First-principles data

Crystal & Space group & System & Theory & Result \\
\hline
P5Zr6 & C2/m, no. 12 & - & r2SCAN & imaginary part of the dielectric constant due to interband transitions at 0.5 eV 50; imaginary part of the dielectric constant due to interband transitions at 0.75 eV 43; imaginary part of the dielectric constant due to interband transitions at 1 eV 40; imaginary part of the dielectric constant due to interband transitions at 1.25 eV 38; imaginary part of the dielectric constant due to interband transitions at 1.5 eV 32; imaginary part of the dielectric constant due to interband transitions at 2 eV 18 \\
Cl8H2TcTl & C2/m, no. 12 & - & r²SCAN+rVV10 & electron density-of-states effective mass 5.0 m_0; electron effective density of states (Nc) at 300 K 2.8e+20 cm^-3; energy distance to the next-lowest conduction band with the same spin orientation 0.37 eV; effective hole mass 0.34 m_0; valence band DOS mass 1.5 m_0; valence band effective density of states Nv at 300 K 4.5e+19 cm^-3 \\
Sr8TlIn2 & C2/m & - & r2SCAN & ⟨V_Bader⟩(Sr) 28.2 Å^3; ⟨V_Bader⟩(Tl) 79.2 Å^3; ⟨V_Bader⟩(In) 75.0 Å^3 \\
SrRh(BO3)2 & R-3 & - & r2SCAN & hyperbolic window width 0.13 eV; mean imaginary part of the interband dielectric function from 800 to 2500 nm 0.61 \\
Cl8K2PbPu & Pmmm, no. 47 & - & r²SCAN+rVV10 shifted to the HSE06 gap & real part of the refractive index for E ∥ a at 589 nm 2.14; refractive index for 589 nm light polarised parallel to the b-axis 2.07; index of refraction along c at a wavelength of 589 nm 2.14 \\
AlGe4La2Ni3 & P-4m2, no. 115 & - & r2SCAN & n(Al 3p) per atom summed over filled states 2.1; occupied Al 3p band center relative to the Fermi level -4.47 eV; n(Ge 4s) per atom summed over filled states 1.3; occupied Ge 4s band center relative to the Fermi level -8.94 eV; n(Ge 4p) per atom summed over filled states 3.0; occupied Ge 4p band center relative to the Fermi level -3.30 eV \\
Ag2SbBS4 & Pmn21 & - & r2SCAN & energy above hull (E_hull) 58 meV per atom; cohesive energy of the solid 3.55 eV/atom; ρ 4.83 g/cc; DFT+SOC formation energy -0.258 eV/atom \\
Sc5Co2In4 & Pbam & - & r2SCAN & intraband plasma frequency 2.65 eV; RMS Fermi velocity 3.34 ×10⁵ m/s; bulk resistivity × electron mean free path 25.6 ×10⁻¹⁶ Ω m²; minimum plasma energy ħω_p 1.67 eV; ħω_p (max) 3.54 eV; resistivity × MFP along the best axis 16.9 ×10⁻¹⁶ Ω m² \\
Br5CGd2Y2 & C2/m, no. 12 & - & r²SCAN+rVV10 & nearest-neighbour bond length d(Y–C) 2.40 angstrom; nearest-neighbour bond length d(Gd–C) 2.53 angstrom; nearest-neighbour bond length d(Y–Br) 2.85 angstrom; nearest-neighbour bond length d(Gd–Br) 2.91 angstrom \\
Fe2Si & P4/mmm, no. 123 & - & r2SCAN & DOS at the Fermi level 0.50 per eV per atom \\
Ca2In2Mg & P4/mbm, no. 127 & - & r2SCAN & Re(ε) at 633 nm -8.7; imaginary part of the dielectric function at 633 nm 6.8 \\
Ir3MgSc4 & R-3m, no. 166 & - & r2SCAN & position of the reflectivity dip 440 nm; reflectance at the dip 34 % \\
GaSr & Cmcm, no. 63 & - & r2SCAN & Re(ε) at 633 nm 0.25; imaginary part of the dielectric function at 633 nm 11 \\
NbZn13 & C2/m, no. 12 & - & r2SCAN & ⟨V_Bader⟩(Nb) 15.2 Å^3; ⟨V_Bader⟩(Zn) 15.5 Å^3 \\
SrCoZr2N4 & Cmcm & - & r2SCAN & shear modulus 102 GPa; modulus of elasticity in tension 256 GPa; negative ratio of transverse to axial strain 0.25; ρ 6.16 g/cc; bulk modulus of elasticity 171 GPa; universal anisotropy index A^U 0.14 \\
GaRh2Si & P4/mmm, no. 123 & - & r2SCAN & imaginary part of the dielectric constant due to interband transitions at 3 eV 13; imaginary part of the dielectric constant due to interband transitions at 5 eV 8.0 \\
Na3SbTe3 & P213, no. 198 & - & r²SCAN+rVV10 & n(Sb 5s) per atom summed over filled states 1.8; mean energy of the filled antimony 5s states measured from the valence band edge -8.62 eV; n(Sb 5p) per atom summed over filled states 2.9; n(Te 5s) per atom summed over filled states 1.8; mean energy of the filled tellurium 5s states measured from the valence band edge -9.95 eV; n(Te 5p) per atom summed over filled states 4.8 \\
GaNO2Zn2 & Cmc21, no. 36 & - & r²SCAN shifted to the HSE06 gap & computed absorption edge offset above Eg 0.03 eV; photon energy hν at the 10 per micron onset of direct absorption 3.45 eV; α_direct at λ = 589 nm 0.00 per μm; ideal PCE at 0.5 μm absorber thickness (direct transitions only) 9.3 % \\
AuFeO4 & I41md, no. 109 & - & r²SCAN+U & energy above hull (E_hull) 135 meV per atom; ρ 8.05 g/cc; DFT+SOC formation energy -0.712 eV/atom \\
AsCsS2 & C2/c, no. 15 & - & r²SCAN+rVV10 & As quadrupolar coupling magnitude 132 MHz; maximum arsenic nuclear quadrupole resonance (NQR) frequency 73.4 MHz; sulfur electric field gradient (Vzz) 14.2 ×10²¹ V/m²; electric field gradient asymmetry η at the sulfur nucleus 0.87; S quadrupolar coupling magnitude 23.9 MHz; maximum sulfur nuclear quadrupole resonance (NQR) frequency 13.4 MHz \\
HfIn2Zr5 & Pbam, no. 55 & - & r2SCAN & imaginary part of the dielectric constant due to interband transitions at 3 eV 15; imaginary part of the dielectric constant due to interband transitions at 5 eV 5.3 \\
AuInPt2 & I4/mmm, no. 139 & - & r2SCAN & R(450 nm) 49 %; R(550 nm) 57 %; R(633 nm) 56 %; R(650 nm) 57 % \\
MgPdSn2 & P21/m, no. 11 & 119Sn Mössbauer resonance & r2SCAN & δIS (Sn, rel. to CaSnO3 or SnO2) 2.17 mm/s; Sn quadrupole splitting -0.60 mm/s; tin electric field gradient (Vzz) 7.15 ×10²¹ V/m²; electric field gradient asymmetry η at the tin nucleus 0.25 \\
CuF6KNa2 & P21/c, no. 14 & - & r2SCAN & copper site moment 1.22 μ_B \\